First-principles data

1. Ta(CH₃)₂Cl₂* → Ta(CH₃)Cl₂* + CH₃* on TaN(101̄1) (ε phase, N-term.): RPBE//rev-vdW-DF2 (remark: an earlier saddle may be higher) transition-state energy relative to the adsorbed reactant 0.17 eV
2. (1̄11)-oriented β-ZrF₄ surface, reaction ZrH4* → Zr vacancy + ZrH4(g) at a top Zr atom (originally bonded to 6 F), cell area 1.80 nm²: HSE06-D3(BJ)//r²SCAN+rVV10 (remark: not checked against measurements) desorption energy of the volatile etch product 4.46 eV
3. gaseous HfFCl3, name: trichlorofluorohafnium: binary-encounter-Bethe (BEB) theory on G0W0 levels//ωB97X-D3(BJ) (remark: not checked against measurements) total ionisation cross section σ_ion for 200 eV electrons 11.3 Å², total ionisation cross section σ_ion for 500 eV electrons 6.68 Å², total ionisation cross section σ_ion for 1000 eV electrons 4.06 Å²
4. cubic yttrium(III) oxide, O self-interstitial (Oᵢ), overall spin moment 1 μB when the defect charge is +1, 0 μB when it is 0: DD-r²SCAN (remark: the host also self-traps holes; such values missed their lab check) optical ionization energy (vertical) for hole detrapping from charge +1 3.13 eV
5. TaC (space group Fm-3m), added Ir atom, having taken the site of one C, which it pushed off: r²SCAN net Bader charge of iridium -1.26 e, Ir site moment, m(Ir) 0 μ_B, relaxation volume 23.9 Å^3, d_min(Ir-C) 2.00 angstrom, d_min(Ir-Ta) 2.43 angstrom
6. clean Rh(111) surface, band of the rock of CH3 bonded to C (mixed with the twist of CH2 bonded to C and Zn; the 3rd highest in wavenumber of 4 such; 3 modes per cell) at the reacting site after the step ZnEt2 → ZnEt* + Et*, simulation cell of 1.0 nm²: PBEsol (remark: not checked against measurements; the product may have lower forms) out-of-plane IR intensity per cell 2.0 km/mol
7. rutile tin(IV) oxide (space group P4₂/mnm), Os dopant on a Sn site (Os_Sn), most favourable atomic arrangement for each defect charge: r²SCAN (remark: not checked against measurements) trace of the relaxation volume tensor for q = +2, E_F at the VBM -5.0 Å^3, relaxation volume (charge state +2, electron reservoir at the CBM) 12.1 Å^3, strain derivative of the defect formation energy, dE_f/dε, for biaxial tension in the (001) plane, q = +2, E_F at the VBM 142 meV/%, rate of change of formation energy with axial tensile strain, stress applied along [100] only, charge +2, electron chemical potential at the valence band maximum 28 meV/%
8. rearranged amorphous Si₃N₄ with NH₂ and NH groups, one impact of a neutral 5 eV O atom, θ = 0° from the surface normal, impact parameter b = 1.12 Å (N, depth 4.2 Å) and 0.41 Å (Si, depth 5.2 Å), T_slab = 0 K, depth = 0 at the topmost host atom, negative above: r²SCAN molecular dynamics (remark: the total energy wasn't well conserved; one trajectory, not a mean; a learned potential made the glass) net potential-energy increase ΔE_p after 48.8 fs -0.96 eV, net potential-energy increase ΔE_p after 56.3 fs -0.54 eV, net potential-energy increase ΔE_p after 63.2 fs 0.89 eV, net potential-energy increase ΔE_p after 67.4 fs 0.75 eV, net potential-energy increase ΔE_p after 121.4 fs 1.93 eV, net potential-energy increase ΔE_p after 193.4 fs 0.76 eV